First-principles data

At the r2SCAN level, Ta₂Ni₃B₂ (No. 65) shows a heat of formation of -0.48 eV per atom.
According to r2SCAN, Sr₂LaSbO₆ (No. 148) has a heat of formation of -2.84 eV per atom.
At the r2SCAN+rVV10 level, FrCe₂CuSe₄ (No. 63) shows a heat of formation of -1.74 eV per atom.
At the r2SCAN level, PbRhPuO6 (P-31c) shows a heat of formation of -1.74 eV per atom.
According to r2SCAN, Zr₂PdPtAl₂ (No. 187) has a heat of formation of -0.88 eV per atom.
According to r2SCAN, Zr₅Rh (No. 123) has a heat of formation of -0.26 eV per atom.
At the r2SCAN level, MgPd3In3 (R-3m) shows a heat of formation of -0.56 eV per atom.
At the r2SCAN level, Sc4PtC2 (Cmcm) shows a heat of formation of -0.76 eV per atom.
According to r2SCAN, Hf₄AgAu (No. 123) has a heat of formation of -0.28 eV per atom.
According to r2SCAN+rVV10, Rb5AgBi2 (R-3m) has a heat of formation of -0.44 eV per atom.
According to r2SCAN, RhPt₂Ga₈ (No. 12) has a heat of formation of -0.42 eV per atom.
According to r2SCAN, Mg₁₂In₅Bi₂ (No. 12) has a heat of formation of -0.07 eV per atom.